[r2SCAN] InGaZnO₄ in the amorphous state, Ga atom (bonded to 4 O at 1.80 to 1.85 Å) (the higher in coupling of 2 such), quenched structure 5, no defects (remark: such values missed their lab check; a learned potential made the glass): ⁷¹Ga C_Q = 14.7 MHz, η_Q = 0.71
[LAK on r²SCAN geometries] amorphous 1:3:2 indium-gallium-zinc oxide, Ga atom (bonded to 5 O; 2.44 Å from the defect) at an O vacancy holding two H (charge +2; as one H on metal and a hydroxyl; the missing O was bonded to 1 Ga and 3 Zn; nearest metals Ga at 1.7 Å, Zn at 2.1 Å, Zn at 2.2 Å, Zn at 2.7 Å and Ga at 3.0 Å) (remark: such values missed their lab check; a learned potential made the glass; includes a lasting rearrangement of the glass): ⁷¹Ga C_Q = 17.7 MHz
[LAK on r²SCAN geometries] amorphous 2:1:1 indium-gallium-zinc oxide, Ga atom (bonded to 4 O at 1.83 to 1.88 Å), quenched structure 3, no defects (remark: such values missed their lab check; a learned potential made the glass): ⁷¹Ga C_Q = -13.7 MHz
[r2SCAN] Ga₂O₃ in the amorphous state, Ga atom (bonded to 4 O at 1.79 to 1.91 Å), quenched structure 1, no defects (remark: such values missed their lab check; a learned potential made the glass): ⁷¹Ga C_Q = 21.2 MHz, η_Q = 0.64
[r2SCAN] amorphous In-Ga-Zn oxide (In:Ga:Zn = 1:3:6), Ga atom (bonded to 4 O at 1.81 to 1.91 Å), defect-free, quenched sample 1 (remark: such values missed their lab check; a learned potential made the glass): ⁷¹Ga C_Q = -15.9 MHz, η_Q = 0.68
[r2SCAN] amorphous In-Ga-O with In:Ga = 1:2, Ga atom (bonded to 5 O; to 4 O without the defect; 3.82 Å from the defect) at interstitial H (charge -1; as a hydroxyl; nearest metals Ga at 2.4 Å, In at 2.5 Å, In at 2.8 Å, Ga at 2.9 Å and Ga at 3.0 Å) (remark: such values missed their lab check; a learned potential made the glass; it may ionize in a larger cell; metals trap two of the electrons, and in HSE06 such forms are almost never as stable as charge +1): ⁷¹Ga C_Q = -25.0 MHz, η_Q = 0.80
[HSE06 on r²SCAN geometries] amorphous Ga-Zn oxide (Ga:Zn = 1:2), Ga atom (bonded to 5 O; 2.57 Å from the defect) at interstitial H (charge -1; as a hydroxyl; nearest metals Ga at 2.3 Å, Ga at 2.5 Å, Ga at 2.6 Å, Zn at 3.1 Å and Zn at 3.1 Å) (remark: such values missed their lab check; a learned potential made the glass; metals trap two of the electrons, and in HSE06 such forms are almost never as stable as charge +1): ⁷¹Ga C_Q = 13.1 MHz
[HSE06 on r²SCAN geometries] amorphous In-Ga-O with In:Ga = 2:1, Ga atom (neighbours O at 1.87, 1.89, 1.95 and 1.98 Å; H at 1.93 Å; nearest metal In at 3.03 Å; 1.93 Å from the defect) at an O vacancy holding one H (charge -1; as H on metal; the missing O was bonded to 3 In and 1 Ga; nearest metals In at 1.7 Å, Ga at 2.2 Å, In at 2.2 Å, Ga at 2.5 Å and Ga at 3.5 Å) (remark: such values missed their lab check; a learned potential made the glass; metals trap two of the electrons, and in HSE06 such forms are almost never as stable as charge +1): ⁷¹Ga C_Q = 11.0 MHz, η_Q = 0.34
[r2SCAN] amorphous In-Ga-O with In:Ga = 1:5, Ga atom (bonded to 5 O at 1.83 to 2.04 Å), quenched structure 2, no defects (remark: such values missed their lab check; a learned potential made the glass): ⁷¹Ga C_Q = -17.6 MHz, η_Q = 0.43
[r2SCAN] amorphous Ga-Zn oxide (Ga:Zn = 5:1), Ga atom (bonded to 4 O; 2.55 Å from the defect) at interstitial H (charge -1; as H on metal; nearest metals Ga at 1.7 Å, Ga at 2.0 Å, Ga at 2.5 Å, Zn at 2.9 Å and Ga at 3.1 Å) (remark: such values missed their lab check; a learned potential made the glass; usually not the lowest form at this charge): ⁷¹Ga C_Q = -14.4 MHz, η_Q = 0.74
[HSE06 on r²SCAN geometries] amorphous 4:1:1 indium-gallium-zinc oxide, Ga atom (bonded to 4 O at 1.82 to 1.92 Å), quenched structure 3, no defects (remark: such values missed their lab check; a learned potential made the glass): ⁷¹Ga C_Q = -14.1 MHz
[r²SCAN with semicore states] amorphous 2:2:1 indium-gallium-zinc oxide, Ga atom (bonded to 5 O at 1.87 to 2.12 Å), quenched structure 6, no defects (remark: such values missed their lab check; a learned potential made the glass): ⁷¹Ga C_Q = 17.8 MHz